Simulation summary

According to r2SCAN meta-GGA, an O atom (bonded to 2 In, 1 Ga and 1 Zn; 3.47 Å from the defect) at an O vacancy holding one H (charge -1; as H on metal; the missing O was bonded to 2 In and 1 Ga; nearest metals Ga at 1.9 Å, In at 2.0 Å, In at 2.2 Å, Zn at 3.3 Å and Zn at 3.4 Å) in amorphous InGaZnO4 of low density (4.75 g/cm³) (remark: not checked against measurements; a learned potential made the glass; the structure isn't a minimum in HSE06; metals trap two of the electrons, and in HSE06 such forms are almost never as stable as charge +1; without the cell's charged background, about 0.2 eV higher per unit of positive charge; with the core hole its sign may differ) has an O 1s XPS binding energy shift (initial-state approximation) referenced to the mean of all O sites in the defect-free film of 0.41 eV and an initial-state chemical shift of the O 1s XPS binding energy from the same atom's defect-free value of 0.27 eV.

According to RPBE on rescaled PBEsol geometries, S atom adsorption on the (111) surface of cubic nickel (Ni) in Fm-3m (unreconstructed, with the B step (close-packed, with a triangular microfacet), on the vicinal (332) surface with terraces 11.3 Å wide, one S per 7.3 Å of step, with S in the terrace's middle, in an hcp hollow, bonded to 3 Ni of the terrace) (remark: not checked against measurements) has an energy relative to the most stable terrace site of 0.06 eV.

At the r2SCAN meta-GGA level, GaN (hexagonal, P63mc) with 6.25% Ge occupancy on the Ga site (2.7×10²¹ cm⁻³) (periodic array of neutral dopants, at the undoped r2SCAN lattice, no spin-orbit coupling) (remark: not checked against measurements; the Fermi level is uncertain) shows a penetration of the Fermi level into the conduction band of 1.873 eV.

According to scalar-relativistic Hartree-Fock, a pair of neutral Au atoms in vacuum (lowest electronic state found, relative to the separate atoms) (remark: not checked against measurements) has an interaction potential at an internuclear distance of 1.6 Å of 28.56 eV, an interaction potential at an internuclear distance of 1.8 Å of 11.31 eV, an interaction potential at an internuclear distance of 2 Å of 3.689 eV, an interaction potential at an internuclear distance of 2.2 Å of 0.541 eV and an interaction potential at an internuclear distance of 2.4 Å of -0.585 eV.

At the HSE06-D3(BJ)//r2SCAN+rVV10 level, the reaction O-H* + GaMe3 → O-GaMe2* + CH4 (first ligand exchange) on hydroxylated rutile SnO2(110) (4.7 terminal OH nm⁻², 4.7 bridging OH nm⁻²) (1.29 nm² cell) (remark: r2SCAN+rVV10 missed its lab check on barriers; a higher saddle may lie on the way; sensitive to the slab's thickness) shows a forward reaction barrier from the adsorbed state of 0.48 eV, a transition state energy with respect to the isolated reactants of -0.41 eV, an activation energy of the reverse reaction starting from the adsorbed products of 1.87 eV and an effective energy barrier including the desorption step (largest climb from any state to any later state) of 0.48 eV.

At the PBEsol on r2SCAN+rVV10 geometries level, CaSnO3 perovskite (stress-free, space group Pnma, pseudocubic axes a ≤ b ≤ c) (remark: not checked against measurements) shows an average Born effective charge of Ca along the a axis of 2.38 e, an average Born dynamical charge of Ca along b of 2.48 e, a mean Ca Born charge Z* parallel to the c axis of 2.48 e, an average Born effective charge of Sn along the a axis of 4.19 e, an average Born dynamical charge of Sn along b of 4.22 e and a mean Sn Born charge Z* parallel to the c axis of 4.22 e.

At the rev-vdW-DF2//PBE0-D3(BJ) level, the gas-phase reaction NCCHO → HCN + CO (remark: the same calculation in ωB97M-V missed its lab check on main-group barriers) shows an activation enthalpy ΔH‡ at 298 K, one step of 248.7 kJ mol⁻¹.

According to PBE0-D3(BJ)//ωB97X-D3(BJ), gaseous Mo(tBu)F5 (name: (tert-butyl)pentafluoromolybdenum) (remark: not checked against measurements) has a vertical ionization potential of 10.10 eV, an AIE (cation is a loosely bound fragment complex) of 7.26 eV, an EA (vertical) of 2.78 eV, an adiabatic electron affinity of 3.31 eV and an anion vertical detachment energy of 3.75 eV.

According to r2SCAN+rVV10, HF on fluorinated anatase-phase TiO2(101) with terminal and bridging F densities of 5.2 and 5.2 nm⁻² (coverage 0.86 per nm², intact) has an E_def,surf of 0.04 eV, an adsorbate strain energy (distortion/interaction analysis) of 0.00 eV, an E_int between the deformed adsorbate and surface of -0.30 eV, a nonlocal dispersion contribution to the adsorption energy of -0.08 eV, a ZPE change on adsorption of 0.06 eV and a highest harmonic vibrational frequency of the adsorbate of 3922 1/cm.

According to scalar-relativistic r2SCAN, a single gas-phase pair of neutral Cl and Cs atoms (lowest electronic state found) has a highest occupied molecular orbital (HOMO) energy at r = 0.6 Å of -3.83 eV, a highest occupied molecular orbital (HOMO) energy at r = 0.7 Å of -4.02 eV, a highest occupied molecular orbital (HOMO) energy at r = 0.8 Å of -2.99 eV, a highest occupied molecular orbital (HOMO) energy at r = 0.9 Å of -4.53 eV, a highest occupied molecular orbital (HOMO) energy at r = 1 Å of -2.89 eV and a highest occupied molecular orbital (HOMO) energy at r = 1.1 Å of -2.03 eV.

According to r2SCAN+rVV10, perovskite (SrTiO3)_4 containing 1 Sr-site La and 1 Ti-site Al (lowest arrangement found, (001) film clamped to the lattice of SrRuO3, space group P1) (remark: not checked against measurements; for one orientation of the dopants) has a mean Al–X distance (X = bonded atom) of 1.933 Å, a shortest bond distance involving aluminum of 1.912 Å, an effective coordination number of Al of 6, a max. Al displacement from ideal site of 0.01 Å and a max. O displacement from ideal site of 0.28 Å.

At the r2SCAN+rVV10 level, atomic F adsorbed on fluorinated bixbyite In2O3(111), with 10.1 F per nm² (coverage 0.56 per nm²) (remark: the gap nearly closes, so it's sensitive to the cell and method; one of several forms of this termination; a bond of the surface opens) shows a Bader net charge on the adsorbed molecule or its fragments of -0.74 e, a ΔE_vac on adsorption of 0.02 eV and an adsorbate magnetic moment, Hirshfeld spin analysis, magnitude of 0.00 μ_B.

According to r2SCAN meta-GGA, O on N's site next to a vacancy of Ga in wurtzite GaN in P63mc (in its lowest form at each charge) (remark: not checked against measurements) has a lowest of the three principal elastic dipole components, charge -2, Fermi level pinned to the VBM (positive = lattice dilation) of 0.5 eV, a middle eigenvalue of the elastic dipole tensor, charge state -2, EF at the valence band maximum (positive for lattice expansion) of 1.6 eV and a largest principal value of the elastic dipole tensor in charge state -2 with the Fermi level at the VBM (positive for lattice expansion) of 4.7 eV.

According to rev-vdW-DF2, Mo(PF)F/Mo(110) has a shortest bond from adsorbate Mo to surface Mo of 2.40 Å, a d_min(F–Mo), adsorbate F to surface Mo of 2.24 Å, a d_min(P–Mo), adsorbate P to surface Mo of 2.42 Å, an internal Mo-F bond length of the adsorbate of 2.03 Å, an internal Mo-P bond length of the adsorbate of 2.48 Å and an internal F-P bond length of the adsorbate of 1.64 Å.

At the PBE0-D3(BJ)//ωB97X-D3(BJ) level, gaseous InHEt2 (name: diethylhydridoindium) (remark: not checked against measurements) shows a vertical ionization potential of 8.39 eV, an adiabatic ionization potential of 7.62 eV, an adiabatic electron affinity of 0.38 eV and an anion vertical detachment energy of 1.05 eV.

At the r2SCAN ΔSCF on r2SCAN+rVV10 geometries level, a surface Ru atom (bonded to H and 9 Ru; level with the adsorbate-free surface's top heavy atom; one of 4 alike) beside reacted Mo(C6H6)2 (split into C12H10Mo (on Ru) and 2 × H (on Ru)) on bare Ru(0001) (coverage 0.99 per nm²) (remark: its lab check passed, but had no case like this; other products may be lower) shows a Ru 3d5/2 binding energy (referenced to the Fermi level, calibrated to one measured line) of 279.65 eV, a ΔEB(Ru 3d5/2) relative to the substrate line of -0.34 eV, an initial-state component of the Ru 3d5/2 binding energy shift with respect to the substrate line of -0.28 eV and a Ru 3d5/2 core-level shift from the substrate line (final-state part only) of -0.06 eV.